With r2SCAN+SOC, we obtain for TaV5Nb (space group P-1) (remark: doubtful: it includes the strain energy of another functional's geometry) an energy relative to the composition-weighted average of Ta6Nb and V6Nb in their R-3 forms of 22.23 meV/atom.